First-principles data

| crystal | space group | system | method | remark | result |
|---|---|---|---|---|---|
| cubic CoSi₂ | No. 225 | single additional Pt atom, occupying a Co site after displacing its Co atom | r2SCAN | probably only metastable against splitting into two defects | distance from the Pt defect atom to the nearest Co site of the perfect lattice 0.03 Å |
| interstitial fluorine in amorphous indium gallium oxide (In:Ga = 1:5) | - | per-site values, averaged | DD-PBE0 | a learned potential made the glass; not checked against measurements; a lower hop is often missed; one hop doesn't show how mobile it is | lowest single-hop barrier (charge -1, F moves to another place) 0.91 eV |
| Si | - | titanium interstitial (Tiᵢ), charge 0, spin 1, about C3v symmetry, nucleus: Si with 4 Si at 2.33 to 2.41 Å and 1 Ti at 2.47 Å, 2.47 Å from the atom with the most spin, mean of 3 alike | DD-PBE0 on HSE06 geometries | the ground state is unsure; rough, as it's sensitive to the k-mesh; the isotropic part lacks core polarization | isotropic ²⁹Si hyperfine coupling a 2.32 MHz; axial ²⁹Si hyperfine coupling b (A∥ = a + 2b) -1.00 MHz |
| cubic ScAl | No. 221 | isolated [110] nanowire with a diameter of 1.01 nm, made, longitudinal transport at 300 K, one 20-atom Al₁₀Sc₁₀ unit per period | PBEsol on rescaled r2SCAN geometries | not checked against measurements | ballistic conductance 3.81 G₀; ballistic conductance per cross-sectional area 0.373 ×10¹⁵ S/m²; ratio to the bulk's ballistic conductance per area 0.978; ratio to the bulk's conductivity (at the same constant relaxation time) 0.345; share of the ballistic conductance in the majority spin channel 64 % |